According to LDA, polar orthorhombic (Pca21) HfO2 with Sc on 3.12% of the cation sites and Nb on 3.12% of the cation sites (stress-free, one quasi-random Hf30ScNbO64 cell, single domain, axis 1 the long one and 3 along the polarization as counted from fluorite) (remark: not checked against measurements) has an e33 of -1.45 C/m², an e31 of -1.33 C/m², an e32 of -1.38 C/m², an e15 of -0.18 C/m² and an e24 of 0.72 C/m². According to PBEsol, polar orthorhombic (Pca21) HfO2 with Ba on 3.12% of the cation sites and compensating vacancies on 1.56% of the O sites ((111) film at +2% biaxial strain, one quasi-random Hf31BaO63 cell, single domain, axis 1 the long one and 3 along the polarization as counted from fluorite) (remark: not checked against measurements) has an e33 of -1.40 C/m², an e31 of -2.48 C/m², an e32 of -1.75 C/m², an e15 of -0.50 C/m² and an e24 of 0.51 C/m². According to LDA, wurtzite AlN with Lu on 16.7% of the cation sites ((0001) film at 0% biaxial strain, one quasi-random Al40Lu8N48 cell, single domain) (remark: not checked against measurements) has an e33 of 2.01 C/m², an e31 of -0.75 C/m², an e15 of -0.35 C/m² and an e31,f of -1.68 C/m². At the LDA level, wz-GaN with a cation-site In concentration of 8.33% ((0001) film at -2% biaxial strain, one quasi-random Ga44In4N48 cell, single domain) (remark: not checked against measurements) shows an e33 of 0.65 C/m², an e31 of -0.68 C/m², an e15 of -0.44 C/m² and an e31,f of -0.85 C/m². According to LDA, wz-Ga₀.₇₅Sc₀.₂₅N with a cation-site Y concentration of 4.17% (stress-free, one quasi-random Ga34Sc12Y2N48 cell, single domain) (remark: not checked against measurements) has an e33 of 1.81 C/m², an e31 of -0.57 C/m², an e15 of -0.30 C/m² and an e31,f of -1.50 C/m². At the LDA level, wurtzite AlN with Ga on 8.33% of the cation sites and Lu on 8.33% of the cation sites (stress-free, one quasi-random Al40Ga4Lu4N48 cell, single domain) (remark: not checked against measurements) shows an e33 of 1.67 C/m², an e31 of -0.64 C/m², an e15 of -0.36 C/m² and an e31,f of -1.25 C/m². According to PBEsol, wurtzite AlN with O on 6.25% of the anion sites and compensating vacancies on 2.08% of the cation sites (stress-free, Al47N45O3 cell, single domain) (remark: not checked against measurements) has an e33 of 1.55 C/m², an e31 of -0.69 C/m², an e15 of -0.35 C/m² and an e31,f of -1.17 C/m². According to HSE06, wurtzite-structure AlN containing 8.33 at.% boron and 8.33 at.% gadolinium relative to total cations (stress-free, one quasi-random Al40B4Gd4N48 cell, single domain) (remark: not checked against measurements) has an e33 of 1.73 C/m², an e31 of -0.47 C/m², an e15 of -0.34 C/m² and an e31,f of -1.11 C/m². According to r2SCAN+rVV10, wurtzite Al0.75Sc0.25N with Gd on 12.5% of the cation sites (stress-free, one quasi-random Al30Sc12Gd6N48 cell, single domain) (remark: not checked against measurements) has an e33 of 2.46 C/m², an e31 of -0.74 C/m², an e15 of -0.31 C/m² and an e31,f of -2.21 C/m². At the r²SCAN level, polar orthorhombic (Pca21) Hf0.5Zr0.5O2 with Ba on 6.25% of the cation sites and compensating vacancies on 3.12% of the O sites (stress-free, one quasi-random Hf15Zr15Ba2O62 cell, single domain, axis 1 the long one and 3 along the polarization as counted from fluorite) (remark: not checked against measurements) shows an e33 of -1.40 C/m², an e31 of -1.80 C/m², an e32 of -2.02 C/m², an e15 of -0.41 C/m² and an e24 of 0.48 C/m². At the r²SCAN level, wurtzite AlN with Ca on 16.7% of the cation sites and Zr on 16.7% of the cation sites ((0001) film at +3% biaxial strain, one quasi-random Al32Ca8Zr8N48 cell, single domain) (remark: not checked against measurements) shows an e33 of 2.42 C/m², an e31 of -0.42 C/m², an e15 of -0.10 C/m² and an e31,f of -1.87 C/m². According to LDA, wurtzite GaN with Zr on 12.5% of the cation sites and compensating vacancies on 4.17% of the cation sites (stress-free, one quasi-random Ga40Zr6N48 cell, single domain) (remark: not checked against measurements) has an e33 of 1.73 C/m², an e31 of -0.45 C/m², an e15 of -0.28 C/m² and an e31,f of -1.11 C/m². According to LDA, polar o-HfO₂ with 3.12% of the cations replaced by Sr and 1.56% of the O sites left vacant as compensation ((001) film at +3% biaxial strain, one quasi-random Hf31SrO63 cell, single domain, axis 1 the long one and 3 along the polarization as counted from fluorite) (remark: not checked against measurements) has an e33 of -2.41 C/m², an e31 of -3.26 C/m², an e32 of -2.14 C/m², an e15 of -0.68 C/m² and an e24 of 0.34 C/m². At the PBEsol level, polar o-HfO₂ with 3.12% of the cations replaced by Ca and 1.56% of the O sites left vacant as compensation ((111) film at +1% biaxial strain, one quasi-random Hf31CaO63 cell, single domain, axis 1 the long one and 3 along the polarization as counted from fluorite) (remark: not checked against measurements) shows an e33 of -1.15 C/m², an e31 of -1.61 C/m², an e32 of -1.40 C/m², an e15 of -0.27 C/m² and an e24 of 0.62 C/m². At the LDA level, wurtzite GaN with Ca on 4.17% of the cation sites and Hf on 4.17% of the cation sites (stress-free, one quasi-random Ga44Ca2Hf2N48 cell, single domain) (remark: not checked against measurements) shows an e33 of 1.02 C/m², an e31 of -0.49 C/m², an e15 of -0.32 C/m² and an e31,f of -0.81 C/m². According to LDA, wurtzite AlN with Mg on 8.33% of the cation sites and Sn on 8.33% of the cation sites (stress-free, one quasi-random Al40Mg4Sn4N48 cell, single domain) (remark: not checked against measurements) has an e33 of 1.76 C/m², an e31 of -0.70 C/m², an e15 of -0.40 C/m² and an e31,f of -1.30 C/m².